Cs3CdPb2F9 (cesium cadmium lead fluoride) (P-3m1, No. 164) / PW91 (remark: doubtful) / effective mass of electrons: 0.67 m0
LiI3O8 (P-4, No. 81) / DFT (r2SCAN) / effective mass of electrons: 1.29 m0
Sb2Se2S (Pnma, No. 62) / PBE+D3(BJ) (remark: doubtful) / effective mass of electrons: 0.34 m0
Li4I3Cl (Pm-3m, No. 221) / DFT (PBEsol) / effective mass of electrons: 0.37 m0
Ga4AlAs5 (gallium aluminum arsenide) (Cm, No. 8) / DFT (PBE) / effective mass of electrons: 0.03 m0
Na3MnCAsO7 (P2_1/m, No. 11) / DFT (PBEsol) / effective mass of electrons: 0.52 m0
Ca2BrCl3 (Pm, No. 6) / DFT (PBEsol) / effective mass of electrons: 0.80 m0
KNaH2Se2 (Pm, No. 6) / mBJ / effective mass of electrons: 0.54 m0
Pb3S2Se (P-3m1, No. 164) / PW91 (remark: doubtful) / effective mass of electrons: 0.14 m0
InAl2GaO6 (indium aluminum gallium oxide) (R3, No. 146) / DFT (PBE) / effective mass of electrons: 0.29 m0
Janus SnSSe (P3m1, No. 156), two-dimensional (2D) nanosheet, thickness of 4 layers / PBE+D3(BJ) / effective mass of electrons: 0.36 m0
Na2BiNbO6 (sodium bismuth niobium oxide) (Fm-3m, No. 225) / PW91 / effective mass of electrons: 0.26 m0
HfSn3Se3S5 (Cm, No. 8) / PBE+D3(BJ) / effective mass of electrons: 0.54 m0
Sr6N2BiSb (Fm-3m, No. 225) / DFT (PBE) (remark: doubtful: the gap is so narrow that the bands may be inverted) / effective mass of electrons: 0.18 m0
AlB3N2AsP (Cm) / DFT (r2SCAN) / effective mass of electrons: 0.95 m0
SiS2 (silicon disulfide) (P2_1/c, No. 14) / PBE+D3(BJ) / effective mass of electrons: 0.57 m0
Cu4InGaAl2O8 (P2/m, No. 10) / DFT (PBE) / effective mass of electrons: 0.53 m0
Al12SbP3As8 (Cm) / DFT (r2SCAN) (remark: doubtful) / effective mass of electrons: 0.33 m0
Ca4Zr4S11O (P1, No. 1) / DFT (PBE) (remark: doubtful) / effective mass of electrons: 0.54 m0